DFT results

Rh<sub>2</sub>CuPb (Fm-3m) by DFT-PBEsol => lowest zone-center optical phonon frequency (negative if imaginary) 149.0 cm⁻¹
triclinic P2OSeS (P1, triclinic), using the As2OSeS cell parameters by DFT-PBEsol => lowest zone-center optical phonon frequency (negative if imaginary) 35.83 cm⁻¹
AgMg3Zn2 (Amm2) by DFT-PBEsol => lowest zone-center optical phonon frequency (negative if imaginary) 80.08 cm⁻¹
CsMgAgS<sub>2</sub> (Cmme), biaxially strained by +1.5% in the (010) plane by DFT-HSE06 => lowest zone-center optical phonon frequency (negative if imaginary) 22.99 cm⁻¹
Sr<sub>2</sub>Pd<sub>3</sub> (Immm) by DFT-r2SCAN => lowest zone-center optical phonon frequency (negative if imaginary) 75.33 cm⁻¹
Y<sub>2</sub>LuAlO<sub>6</sub> (R-3), ε<sub>biax</sub> = +2% in the (10-10) plane, all other strains zero by DFT-r2SCAN => lowest zone-center optical phonon frequency (negative if imaginary) 131.4 cm⁻¹, average high-frequency dielectric constant 3.935, polarization-averaged long-wavelength refractive index 1.984
KZnSb (F-43m) by DFT-PBEsol => lowest zone-center optical phonon frequency (negative if imaginary) 126.8 cm⁻¹
Mn<sub>3</sub>Rh (Pm-3m), biaxially strained by +0.75% in the (001) plane by DFT-HSE06 (remark: doubtful: the cell isn't fully relaxed) => lowest zone-center optical phonon frequency (negative if imaginary) 177.1 cm⁻¹
ordered Mg<sub>0.5</sub>Cd<sub>0.5</sub>HOCl (P3m1) by WC => lowest zone-center optical phonon frequency (negative if imaginary) 40.80 cm⁻¹
CS2 (R-3c), at 8 GPa by PET-MAD-S 1.6+D3(BJ) (machine-learned potential) => lowest zone-center optical phonon frequency (negative if imaginary) 51.59 cm⁻¹
C<sub>2</sub>F<sub>6</sub>S (P2<sub>1</sub>/m), P = 3 GPa by r2SCAN+D3(BJ) => lowest zone-center optical phonon frequency (negative if imaginary) 16.69 cm⁻¹
Zn<sub>5</sub>Cu<sub>4</sub> (I4/mmm), P = 16 GPa by DFT-HSE06 => lowest zone-center optical phonon frequency (negative if imaginary) 112.2 cm⁻¹
InGa<sub>3</sub>AsBi<sub>3</sub> (Amm2), biaxially strained by +0.5% in the (001) plane by DFT-r2SCAN => lowest zone-center optical phonon frequency (negative if imaginary) 30.95 cm⁻¹
Rb<sub>2</sub>ThCl<sub>4</sub>IBr (Cm), lattice fixed to that of Cs<sub>2</sub>ThCl<sub>4</sub>IBr by DFT-r2SCAN => lowest zone-center optical phonon frequency (negative if imaginary) 16.90 cm⁻¹
InNbF<sub>6</sub> (Fm-3m) by PET-MAD-S 1.6 (machine-learned potential) => lowest zone-center optical phonon frequency (negative if imaginary) -34.99 cm⁻¹
HfAgZn<sub>2</sub> (F-43m) by HSE12 => lowest zone-center optical phonon frequency (negative if imaginary) 129.1 cm⁻¹